First-principles data

Crystal, System, Theory, Remark, Oxygen-17 quadrupolar coupling C_Q [MHz], Quadrupolar asymmetry parameter ηQ
low-density amorphous structure of InGaZnO₄ at 5.24 grams per cubic centimetre, "O atom (bonded to 2 In, 1 Ga and 1 Zn; 3.64 Å from the defect) at interstitial H (charge -1; as a hydroxyl; nearest metals In at 2.5 Å, In at 2.7 Å, Zn at 2.8 Å, In at 2.8 Å and In at 3.1 Å)", r2SCAN, "such values missed their lab check; a learned potential made the glass; metals trap two of the electrons, and in HSE06 such forms are almost never as stable as charge +1; includes a lasting rearrangement of the glass", 5.80, 0.67